Compound; System; Theory; Remark; Result
amorphous InGaZnO4 of low density (4.75 g/cm³); O atom (bonded to 2 In and 2 Zn at 1.95 to 2.20 Å), defect-free, quenched sample 4; HSE06 on r2SCAN geometries; "such values missed their lab check; a learned potential made the glass"; quadrupole coupling C_Q of ¹⁷O -1.29 MHz
Si2H6* dissociation into SiH3SiH2* and H* on the Si-terminated (112) surface of tetragonal MoSi2 with 19.4 preadsorbed Mo atoms per nm²; A = 1.24 nm²; harmonic transition-state theory on RPBE//rev-vdW-DF2; "the surface itself rearranges; the layer rearranges into a lower form than its reference; only an estimate, as no saddle converged"; log10 of the reaction probability per collision from the gas (300 °C) 0.0
hydroxylated m-ZrO2(-111) slab carrying 4.5 bridging OH per nm²; "reaction C5H7O2* + H2O → Hacac + OH* at a full inhibitor layer of acetylacetone (enol) (bound by Hacac + OH* → C5H7O2* + H2O; 3.0 per nm²), supercell area of 1.33 nm²"; HSE06-D3(BJ)//r2SCAN+rVV10; r2SCAN+rVV10 missed its lab check on layers' densities and losses; "activation barrier (from the adsorbed state) 1.57 eV; transition-state energy (relative to the separated reactants) 0.82 eV; reaction energy (from the separated reactants to the separated products) 0.99 eV"
metal–ferroelectric–metal stack (P4mm BaTiO3 (001) film, RuAl (001) electrodes with Ru termination, short-circuited); 16 cation planes thick, ending in TiO2 below and BaO above, CsCl-type RuAl strained to fit the film, abrupt single-domain model, at the bottom electrode; r2SCAN+rVV10; "this method missed its lab check; the electrode is strained by up to 5.9%; carriers spilled into the film in r2SCAN+rVV10, so barriers and fields reflect a pinned band edge, not the interface; includes any change in the interface's bonding"; "change in the electron barrier on polarization switching (pointing away from the electrode minus toward it) 0.63 eV; change in the electron barrier on polarization switching (pointing away from the electrode minus toward it, scaled to a thick film) 0.80 eV; effective screening length 0.104 Å"
layer of atomically adsorbed Br on the (010) facet of ScSi terminated by scandium and silicon (indexed with c < a < b); A = 1.16 nm²; rev-vdW-DF2; "not checked against measurements; at best metastable in rev-vdW-DF2; the program warned about an electronic state"; mean formation energy per adsorbate (9.5 per nm², against Br2(g)) -2.11 eV
amorphous In-Ga-Zn oxide (In:Ga:Zn = 1:3:6); "Zn atom (bonded to 5 O; 3.29 Å from the defect) at an O vacancy holding one H (charge +1; as H on metal; the missing O was bonded to 1 Ga and 3 Zn; nearest metals Zn at 1.8 Å, Zn at 1.9 Å, Zn at 2.3 Å, Ga at 2.8 Å and Zn at 3.3 Å)"; HSE06 on r2SCAN geometries; "such values missed their lab check; a learned potential made the glass"; quadrupole coupling C_Q of ⁶⁷Zn 14.1 MHz
α-cristobalite SiO2(101) slab terminated by 4.9 single Si–OH groups per nm² of surface; "etch step (*O)3TiF + HF(g) + H2O(g) → (*O)2TiF2···*OH + H2O(g) (HF adding across the Ti-O back bond, with H2O as the proton's relay; Ti in place of the reacting Si atom), in-plane cell area of 1.63 nm²"; HSE06-D3(BJ)//r2SCAN+rVV10; "r2SCAN+rVV10 missed its lab check on barriers; a lower adsorbed state, with the proton already passed, may exist"; activation barrier (from the adsorbed state) 0.25 eV
Ga/Ta co-substituted Pca2₁ Hf0.5Zr0.5O2 (Ga on 6.25% of cation sites, Ta on 6.25% of cation sites); 0 GPa, one Hf14Zr14Ga2Ta2O64 quasirandom supercell, spatially uniform +P to −P switching, cross-plane oxygen motion through Pbcm; r2SCAN; not checked against measurements; "switching barrier 155.0 meV per formula unit; energy of the reversed state relative to the start, with the dopants left in place 3.1 meV per formula unit; spontaneous polarization (half the charge switched along c) 74.7 μC/cm²"
C(CC)CCH(O)CHCHCH ring adsorbed on Mo(111); -; rev-vdW-DF2; -; "net Bader charge on the adsorbate -2.76 e; work function change on adsorption (one adsorbate per 1.2 nm²) -0.06 eV; highest harmonic wavenumber of the adsorbate 3099 cm-1"
a-InGaO (In:Ga = 3:1); "In atom (bonded to 6 O; 2.18 Å from the defect) at an O vacancy (charge +2; the missing O was bonded to 3 In; nearest metals In at 2.2 Å, In at 2.3 Å, In at 2.3 Å, In at 3.6 Å and In at 3.6 Å)"; r2SCAN; "such values missed their lab check, which had only other elements; a learned potential made the glass"; "quadrupole coupling C_Q of ¹¹⁵In 107 MHz; field-gradient asymmetry η 0.40"
zinc blende AlN doped with 4.17% Gd on the cation sites; zero pressure, one Al46Gd2N48 SQS; r2SCAN+rVV10; -; "mean Bader charge of Al 2.49 e; mean Bader charge of Gd 1.84 e; mean Bader charge of N -2.46 e"
Cl⁻ formation from gas-phase BiCl by electron attachment with loss of atomic Bi; -; CCSD(T)//ωB97X-D3(BJ); not checked against measurements; thermochemical threshold energy at 0 K -0.59 eV